First-principles data

1. rocksalt lead(II) selenide(001) surface in Fm-3m, t$_{film}$ = 15.5 Å: optB88-vdW electron affinity 3.9 eV [observed: PbSe (Fm-3m): electron affinity = 4.2 eV]
2. Al2CS in R3m, P substituting for C, 1 in 7: DFT-PBEsol lattice constant a 3.486 Å, lattice constant c 18.10 Å, mean distance from the doped site to its 4 nearest neighbours 2.337 Å, change in volume per atom 3.114 %
3. ordered Mo$_{0.25}$W$_{0.75}$Te$_{2}$, sheet: DFT-PBEsol (remark: doubtful: the cell and its end members may not have kept one structure) energy of mixing from MoTe2 and WTe2 as such sheets -0.833 meV/atom
4. vacancy-ordered double perovskite rubidium hexabromostannate(111) surface, t$_{film}$ = 18.4 Å: DFT-r2SCAN surface energy 0.1 J/m²
5. Ge1 Mo1 Si1(110) surface in I4mm, t$_{film}$ = 11.5 Å: DFT-PBEsol mean distance to the nearest neighbour 2.565 Å, distance between the film's outermost nuclei 9.379 Å, shortest distance between two atoms 2.494 Å
6. stumpflite (PtSb), (11-20)-oriented surface, t$_{film}$ = 10.6 Å: DFT-PBE mean distance to the nearest neighbour 2.702 Å, distance between the film's outermost nuclei 8.483 Å, shortest distance between two atoms 2.634 Å
7. Ag1 Al3 Co1 Ni1 in P3m1: DFT-PBE formation energy -0.3 eV per atom
8. ordered Ta$_{0.25}$Nb$_{0.75}$C in Pm-3m: PET-OMat-S (machine-learned potential) bulk modulus 291 GPa
9. ordered GaP$_{0.2}$As$_{0.8}$ in I-4, $\mathrm{Sn_{Ga}}$ (next to 3 As and 1 P), 1 of 15 replaced: RPBE+D3 (remark: doubtful: it includes the strain energy of another functional's geometry) substitution energy 1.3 eV
10. Hf1 O1 Si1(100) surface in P4/nmm, t$_{film}$ = 4.9 Å: DFT-PBE (remark: doubtful) density of states within about 0.2 eV of the Fermi level 0.240 states/eV per atom
11. orthorhombic TiNiSi in Pnma: DFT-PBE density of states within about 0.4 eV of the Fermi level 0.532 states/eV per atom
12. ferrous sulfide, $\mathrm{Au_{Fe}}$ in a sheet, Au doping level: 5.56%: DFT-PBE density of states within about 0.4 eV of the Fermi level 0.560 states/eV per atom
13. nickel monosilicide, (010) film, around 10 angstroms thick, outermost nickel swapped out for platinum: PW91 density of states within about 0.2 eV of the Fermi level 0.281 states/eV per atom
14. Ag4 Br1 Cl4 Cs1 I1 K1 in Pm: PW91 (remark: doubtful) hole mass (harmonic mean over directions) 2.292 m_e
15. ordered Ta$_{0.5}$Nb$_{0.5}$C in C2/m: DFT-r2SCAN density of states within about 0.2 eV of the Fermi level 0.340 states/eV per atom
16. Cs1 K1 O1 in F-43m, neutral $\mathrm{Va_{K}}$, supercell size: 48 atoms, reference: pure elements: DFT (LDA) formation energy 1.1 eV
17. Ti1 W6(110) surface in C2/m, t$_{film}$ = 8.6 Å: DFT-r2SCAN work function 4.6 eV
18. Ca2Au2Pb in P4/mbm, (100) surface, 11.9 Å film: DFT-PBEsol surface energy 0.9 J/m²
19. Bi1 Cl4 Li1 in C2/m: RPBE+D3 mean electron effective mass 0.81 electron masses
20. ordered Sn$_{0.2}$Si$_{0.8}$C in I-4m2, $\mathrm{N_{C}}$ (site 3 of 3), 1 of 25 replaced: PET-OMat-S+D3(BJ) (machine-learned potential) substitution energy -1.4 eV
21. ordered InSe$_{0.5}$S$_{0.5}$ in P6$_{3}$mc: r²SCAN+D3(BJ) volume 28 Å³ per atom
22. TaNbP2 in Imm2: DFT-r2SCAN formation energy -1.1 eV per atom
23. AgCu2Al3O6 in C2/m, (100) surface, 12.9 Å film: DFT-PBEsol ionization potential 5.6 eV
24. Cd1 Hg1 S3 Zn1 in P3m1, $\mathrm{Mn_{Zn}}$, biaxially strained by +2% in the ordered crystal's own (0001) plane, 1 out of 4: DFT-PBE (remark: doubtful) substitution energy 0.3 eV